Vanadium substituting for La in hexagonal lanthanum oxide (charge +1, spin 1/2, about Cs symmetry, nucleus: La with 7 O at 2.32 to 2.73 Å, 3.39 Å from the atom with the most spin) was studied in PBEsol on HSE06 geometries, where its spin-up minus spin-down electron count in the atom's Voronoi cell equals 0.010 electrons.

Within RPBE, interstitial B at the B20 CoSi(001)/Ru(0001) coincidence interface (areal solute density 1/0.96 nm⁻², commensurate 5:15 surface cells, θ = 11.6°, ε(Ru) = 2.5%, -1.4%) (remark: not checked against measurements; an idealized interface, with no sites tried inside the Ru; the interface was relaxed in a higher electronic state) is found to have a ΔE<sub>seg</sub> for the preferred segregation site, vs an interstitial site in bulk CoSi (<0 = bound) of -2.57 eV.

Within hybrid DFT (HSE06), Cr substituting for Ti (CrTi) in rutile titanium dioxide (P4<sub>2</sub>/mnm, tetragonal) (charge 0, spin 1, about C2 symmetry, nucleus: Ti with 6 O at 1.90 to 2.01 Å, 2.93 Å from the atom with the most spin, mean of 2 alike) (remark: hardly checked against measurements for such a metal) is found to have a ⁴⁷Ti Fermi contact term a<sub>iso</sub> of -2.86 MHz and an axial component of the ⁴⁷Ti hyperfine tensor, (A∥ − a<sub>iso</sub>)/2 of -0.24 MHz.

Within HSE06 on r²SCAN+rVV10 geometries, HfO<sub>2</sub>:Sr (Pca2₁, 6.25% cation-site substitution, 3.12% of O sites vacant for charge balance) (in-plane lattice fixed to the polar phase's (001) plane at 0% biaxial strain, most stable orientation of this phase, one Hf<sub>30</sub>Sr<sub>2</sub>O<sub>62</sub> special quasirandom structure) (remark: not checked against measurements) is found to have a HOMO offset relative to the polar Pca2_1 film, with levels aligned at the anions of 0.00 eV and a CBM position referenced to the CBM of the polar Pca21 film, using anion alignment of 0.00 eV.

Within r²SCAN+rVV10, a single Si atom on suspended single-layer h-BN containing a double vacancy (remark: a trap on the path costs more to leave; only between two bound sites, not for getting free; leaving the opening costs more) is found to have a ZPE correction to the sheet-crossing activation energy from the adsorbed state of -0.01 eV.

Within rev-vdW-DF2, the reaction CH3CH2OH* → CH2CH2OH* + H* on Ru(0001) precovered with 1.9 (Cp) per nm² (1.59 nm² cell) is found to have a stretched C-H bond length in the TS geometry (bond breaking) of 1.52 angstrom, a magnitude of the imaginary vibrational wavenumber at the saddle point, slab kept rigid of 964 cm-1, a q<sub>ads</sub>(TS), net Bader charge of -0.20 e and a ZPE correction to the forward barrier of -0.16 eV.

an extra Sn atom in organosilicate glass (SiCOH) with one methyl group to three Si (mean over cells' lowest sites) was studied in PBEsol on r²SCAN geometries (remark: not checked against measurements; the glass is a bond-switching model), where its trap level E<sub>t</sub> − E<sub>v</sub> (+1/+2) equals 2.09 eV and its trap level E<sub>t</sub> − E<sub>v</sub> (0/+1) equals 2.59 eV.

Within HISS, a vacancy of O next to interstitial H in monoclinic HfO2 (P21/c) (on the O site with 3 Hf neighbours at a mean 2.08 Å, net spin 0 μB at charge +3 and 1 μB at charge +2) (remark: one charge is never the lowest (negative U); the pair isn't bound at some charges; such barriers missed their lab check, and real ones can be far lower) is found to have an electron capture barrier from Marcus theory (initial charge state +3) of 0.22 eV.